Calculated properties

tetragonal zircon BiVO4 (space group I41/amd)
functional: DD-r2SCANH with spin-orbit coupling
calculated band gap: 3.95 eV

CuTe$_{6}$Zr$_{3}$ (space group P31m, #157)
functional: r²SCAN
atomic volume: 28.8 Å^3/atom

PtGaAl (space group F-43m)
functional: r²SCAN
minimum plasma frequency over all directions: 8.39 eV
maximum plasma frequency over all directions: 8.39 eV
root-mean-square band velocity at E$_{F}$: 11.31 10⁵ m/s
resistivity–MFP product: 8.1 10⁻¹⁶ Ω m²
resistivity × electron MFP, best axis: 8.1 10⁻¹⁶ Ω m²
ρλ along the worst axis: 8.1 10⁻¹⁶ Ω m²

Au$_{5}$Ge$_{5}$LiMg$_{4}$ (space group I$\bar{4}$, #82)
functional: r²SCAN
smallest principal value of ħω_p: 5.98 eV
solar absorption efficiency of a flat surface: 32 %
plasmonic FOM (−Re ε/Im ε) at 633 nm: 1.82
optical reflectivity at a wavelength of 633 nm: 76 %
visible light transmittance of a film 10 nm thick: 63 %
633 nm reflectivity contrast between light polarizations: 1 points

CdCsKPb (space group P2$_{1}$/m, #11)
functional: r²SCAN
mass per unit volume: 4.73 g cm⁻³
ΔE vs. competing phases: 4 meV per atom
cohesion energy: 1.63 eV/atom

CF$_{2}$O$_{3}$Sr$_{2}$ (space group Cm, #8)
functional: r²SCAN
total magnetic moment per atom: 0.00 μB per atom

Sc3In2Se4 (space group P-3m1)
functional: r2SCAN+rVV10
total magnetic moment per atom: 0.00 μB per atom

ScTeCl (space group Pmmn)
functional: r2SCAN, of the electrons alone, at long wavelengths
birefringence Δn: 1.022
refractive index: 2.641

Ba$_{2}$H$_{3}$IO$_{6}$ (space group P31m, #157)
functional: r²SCAN
high-frequency dielectric constant: 3.36

Cl$_{3}$ISr (space group R3m, #160)
functional: r2SCAN+rVV10
mass per unit volume: 2.89 g cm⁻³
ΔE vs. competing phases: 154 meV per atom
cohesion energy: 3.17 eV/atom

AlGeSbO6 (space group P312)
functional: a calculation of effective masses (r2SCAN on HSE06's structure, without spin-orbit coupling)
effective hole mass m$_{h}$* along the direction of largest mass: 16.03 m_e
energy separation between the highest and second-highest valence bands at the VBM k-point: 0.59 eV
minimum VB1–VB2 splitting over states near the VBM: 0.20 eV

Na$_{2}$O$_{6}$TiW (space group R3, #146)
functional: HSE06
high-frequency dielectric constant: 4.59
minimum optical phonon frequency at q = 0: 75 1/cm
highest zone-centre vibrational frequency including the LO shift: 972 1/cm

CuAlSbCl (space group Pmm2)
functional: HSE06
total magnetic moment per atom: 0.00 μB per atom

Cs$_{4}$P$_{4}$SiSn (space group I222, #23)
functional: r²SCAN
total magnetic moment per atom: 0.00 μB per atom

BiTh (space group Cmcm, #63)
functional: r²SCAN
total magnetic moment per atom: 0.42 μB per atom

Br$_{3}$Cl$_{3}$Hg$_{2}$Pb (space group R3, #146), gap: HSE06, wavelength: 589, thickness: 500
functional: r2SCAN+rVV10 with independent particles and HSE06's gap
independent-particle electronic dielectric constant: 4.87

TiTeSe (space group F-43m)
functional: r²SCAN
formation enthalpy: -1.02 eV/atom

BiO(HCO$_{2}$) (space group Cmme, #67)
functional: r²SCAN
atomic volume: 13.0 Å^3/atom

Ca$_{2}$Cd$_{5}$Mg$_{4}$ (space group Ibam, #72)
functional: r²SCAN
total magnetic moment per atom: 0.00 μB per atom

F$_{5}$K$_{5}$O$_{6}$Ti$_{3}$ (space group P2$_{1}$, #4)
functional: HSE06
calculated minimum direct band gap: 2.81 eV

PdSSi (space group Pca2$_{1}$, #29)
functional: r2SCAN+rVV10
remark: without LO-TO splitting
highest Γ-point phonon frequency: 455 1/cm

CMgN$_{2}$ (space group P6$_{3}$/mmc, #194)
functional: r²SCAN
static dielectric constant ε$_{0}$: 8.1

O$_{5}$SeSn (space group C2/c, #15)
functional: r2SCAN+rVV10
formation enthalpy: -1.11 eV/atom

La3(B3O6)(BH4)2(BO3)(OH) (space group Pm)
functional: HSE06
high-frequency dielectric constant: 2.61
minimum optical phonon frequency at q = 0: -118 1/cm
highest zone-centre vibrational frequency including the LO shift: 3817 1/cm